First-principles data

crystal, space group, case, functional, remark, result, expt.
Mo3Sb7, Im-3m, "Sn substituting for Sb (7-fold site), 1 in 28", GGA-PBEsol, doubtful, "near-Fermi-level density of states (DOS, window half-width ≈ 0.4 eV) 0.743 states/eV per atom", -
orthorhombic gallium aluminum arsenide Ga2AlAs3, "Imm2, No. 44", -, HSE06@PBE, -, "calculated direct gap Eg,dir 1.712 eV", -
rhombohedral indium aluminum gallium oxide In2AlGaO6, "R3, No. 146", "neutral indium-on-aluminum antisite defect (In_Al), 40-atom cell, chemical potentials of the pure elements", GGA-PBE, doubtful, defect formation enthalpy ΔHf 3.80 eV, -
cubic palladium arsenide PdAs2, "Pa-3, No. 205", "copper on the palladium site (Cu_Pd), 1-in-8 replacement", r²SCAN, -, lattice parameter along the a axis 6.021 angstrom; mean dopant-site bond length (CN = 6) 2.488 angstrom; volumetric strain based on volume per atom -0.364 %, -
SrSnP, P4/nmm, -, revPBE, doubtful: it includes the strain energy of another functional's geometry, E_form -0.78 eV atom⁻¹, -
manganese antimonide MnSb, -, "(11-20)-oriented slab, roughly 8 Å in thickness, outermost Mn sites occupied by Pt", GGA-PBEsol, -, "near-Fermi-level density of states (DOS, window half-width ≈ 0.2 eV) 0.627 states/eV per atom; spin polarisation of the electronic states near the Fermi level -17.20 %; largest on-site spin moment 2.414 μ_B", -
rhombohedral BiSbSTe2, "R3m, No. 160", -, PBE+D3(BJ)+SOC, doubtful: it includes the strain energy of another functional's geometry, E_form -0.18 eV atom⁻¹, -
PdNi5 intermetallic, -, "(100)-oriented slab, ≈8-Å-thick layer, film plane {110} in the underlying cubic frame, outermost Ni exchanged for Mn", GGA-PBE, -, "near-Fermi-level density of states (DOS, window half-width ≈ 0.2 eV) 0.864 states/eV per atom; spin polarisation of the electronic states near the Fermi level -55.54 %; largest on-site spin moment 4.012 μ_B", -
hexagonal indium sulfide InS, "P63/mmc, No. 194", "two-dimensional structure, 4-layer", PBE0@PBE, -, calculated band gap Eg 2.42 eV, "bulk InS (orthorhombic, Pnnm): band gap = 1.9 eV"
2H-InCuO2, -, "neutral indium monovacancy (V_In), 32-atom host supercell", PBE0, -, calculated widest gap in the density of states around EF 0.782 eV; calculated energy gap between occupied and unoccupied states 0.000 eV; total magnetization of the cell 3 μ_B; largest on-site spin moment 0.303 μ_B, -
tetragonal barium strontium oxide BaSrO2 (1 1 0) surface, "P4/mmm, No. 123", 8.0 Å thick layer, revPBE, -, ionization potential (IP) 2.32 eV, -
tetragonal tantalum carbide TaC, "I4/mmm, No. 139", "neutral carbon monovacancy (V_C), biaxial ε∥ = -1.6% on (001), 32 atoms/cell", GGA-PBE, -, "near-Fermi-level density of states (DOS, window half-width ≈ 0.4 eV) 0.320 states/eV per atom", -
orthorhombic GaIn2AsSb2, "Pmn21, No. 31", "phosphorus on the arsenic site (P_As), 1-in-4 replacement", GGA-PBEsol, -, lattice parameter along the a axis 4.394 angstrom; lattice constant b 13.21 angstrom; unit cell dimension c 6.218 angstrom; mean dopant-site bond length (CN = 4) 2.542 angstrom; volumetric strain based on volume per atom -0.871 %, -
rhombohedral yttrium scandium indium nitride YSc2In2N5, "R3m, No. 160", "zirconium on the yttrium site (Zr_Y), 1-in-4 replacement", PET-MAD-S 1.6 (machine-learned potential), -, substitutional energy -0.49 eV, -
trigonal Zn6SeTe5, "P3m1, No. 156", "neutral tellurium monovacancy (V_Te) (site 1 of 5), 36-atom host supercell", HSE06@PBE, -, calculated widest gap in the density of states around EF 1.439 eV; calculated energy gap between occupied and unoccupied states 1.439 eV, -
rhombohedral Ge3Si3N8, "R3, No. 146", "neutral nitrogen monovacancy (V_N) (next to 3 Si), 28-atom cell, chemical potentials of the pure elements", SCAN, doubtful: it includes the strain energy of another functional's geometry, defect formation enthalpy ΔHf 5.82 eV, -